{"formula": "F-terminated amorphous HfO2 (6.7 F nm⁻²)", "case": "(cyclopentadienyl)tris(dimethylamido)hafnium adsorbed, 1.19 nm² supercell", "xc": "transition-state theory on rev-vdW-DF2//r²SCAN+rVV10", "remark": "not checked against measurements; one patch of a glass that a learned potential made; the slab has a lower form", "Arrhenius parameter Ea of molecular desorption at 250 °C [eV]": 1.57, "base-10 logarithm of the rate constant for desorption of the intact molecule in s⁻¹ at 150 °C": 4.4, "base-10 logarithm of the rate constant for desorption of the intact molecule in s⁻¹ at 250 °C": 8.0, "base-10 logarithm of the rate constant for desorption of the intact molecule in s⁻¹ at 350 °C": 10.4, "base-10 logarithm of the rate constant for desorption of the intact molecule in s⁻¹ at 450 °C": 12.1}
{"formula": "clean W(110) surface", "case": "tris(cyclopentadienyl)lanthanum adsorbed on a full inhibitor layer of butanethiol (bound by BuSH → C4H9S* + ½ H2; 6.1 per nm²), less one molecule per cell,, 1.48 nm² supercell", "xc": "transition-state theory on r²SCAN+rVV10", "remark": "not checked against measurements; the reference layer relaxed to a lower form; with estimated vibrations", "Arrhenius parameter Ea of molecular desorption at 250 °C [eV]": 0.68, "log10 of the prefactor of molecular desorption in s⁻¹ at 250 °C": 17.6, "base-10 logarithm of the rate constant for desorption of the intact molecule in s⁻¹ at 150 °C": 9.4, "base-10 logarithm of the rate constant for desorption of the intact molecule in s⁻¹ at 250 °C": 11.0, "base-10 logarithm of the rate constant for desorption of the intact molecule in s⁻¹ at 350 °C": 12.0}